Computed values

Task: estimate the DD-r2SCAN result for a lithium–phosphorus defect pair (Li_i–P_N) in alpha-gallium nitride (charge-state-specific ground-state geometry) (remark: not checked against measurements).
Answer: lowest eigenvalue of the elastic dipole tensor in charge state +1, with the Fermi level at the VBM (positive for lattice expansion) 23.1 eV, intermediate principal value of the elastic dipole tensor (positive = expansive) for charge state +1, Fermi level at the VBM 24.7 eV and largest principal elastic dipole component, q = +1, Fermi level referenced to and set at the VBM (positive sign for lattice dilation) 25.5 eV

Task: estimate the r²SCAN result for a hydrogen–yttrium defect pair (H_i–Y_Al) in alpha-alumina (charge-state-specific ground-state geometry) (remark: not checked against measurements).
Answer: lowest eigenvalue of the elastic dipole tensor in charge state -1, with the Fermi level at the VBM (positive for lattice expansion) 16.2 eV, intermediate principal value of the elastic dipole tensor (positive = expansive) for charge state -1, Fermi level at the VBM 36.6 eV and largest principal elastic dipole component, q = -1, Fermi level referenced to and set at the VBM (positive sign for lattice dilation) 36.6 eV

Task: estimate the r²SCAN result for an yttrium–yttrium defect pair (Y_La–Y_La) in hexagonal lanthanum oxide (charge-state-specific ground-state geometry) (remark: the supercell may bias an open shell's anisotropy; not checked against measurements).
Answer: lowest eigenvalue of the elastic dipole tensor in charge state -1, with the Fermi level at the VBM (positive for lattice expansion) -9.7 eV, intermediate principal value of the elastic dipole tensor (positive = expansive) for charge state -1, Fermi level at the VBM -8.2 eV and largest principal elastic dipole component, q = -1, Fermi level referenced to and set at the VBM (positive sign for lattice dilation) -7.8 eV

Task: estimate the DD-r2SCAN result for a tungsten–strontium defect pair (W_Hf–Sr_Hf) in monoclinic hafnium oxide (charge-state-specific ground-state geometry) (remark: the supercell may bias an open shell's anisotropy; not checked against measurements).
Answer: lowest eigenvalue of the elastic dipole tensor in charge state -2, with the Fermi level at the VBM (positive for lattice expansion) 12.8 eV, intermediate principal value of the elastic dipole tensor (positive = expansive) for charge state -2, Fermi level at the VBM 13.8 eV and largest principal elastic dipole component, q = -2, Fermi level referenced to and set at the VBM (positive sign for lattice dilation) 25.0 eV

Task: estimate the HSE result for a tin–lithium defect pair (Sn_Ga–Li_Ga) in β-gallium oxide (charge-state-specific ground-state geometry) (remark: the supercell may bias an open shell's anisotropy; not checked against measurements).
Answer: lowest eigenvalue of the elastic dipole tensor in charge state +1, with the Fermi level at the VBM (positive for lattice expansion) 5.6 eV, intermediate principal value of the elastic dipole tensor (positive = expansive) for charge state +1, Fermi level at the VBM 9.5 eV and largest principal elastic dipole component, q = +1, Fermi level referenced to and set at the VBM (positive sign for lattice dilation) 13.3 eV

Q: What does DD-r2SCAN give for a sulfur–phosphorus defect pair (S_C–P_Si) in 4H-silicon carbide (charge-state-specific ground-state geometry) (remark: the pair may not be bound; not checked against measurements)?
A: The lowest eigenvalue of the elastic dipole tensor in charge state +3, with the Fermi level at the VBM (positive for lattice expansion) is 2.1 eV, the intermediate principal value of the elastic dipole tensor (positive = expansive) for charge state +3, Fermi level at the VBM is 15.3 eV and the largest principal elastic dipole component, q = +3, Fermi level referenced to and set at the VBM (positive sign for lattice dilation) is 16.8 eV.

Task: estimate the r²SCAN result for a niobium–fluorine defect pair (Nb_Zr–F_O) in m-zirconia (charge-state-specific ground-state geometry) (remark: the supercell may bias an open shell's anisotropy; not checked against measurements).
Answer: lowest eigenvalue of the elastic dipole tensor in charge state +1, with the Fermi level at the VBM (positive for lattice expansion) -6.3 eV, intermediate principal value of the elastic dipole tensor (positive = expansive) for charge state +1, Fermi level at the VBM -1.4 eV and largest principal elastic dipole component, q = +1, Fermi level referenced to and set at the VBM (positive sign for lattice dilation) 0.5 eV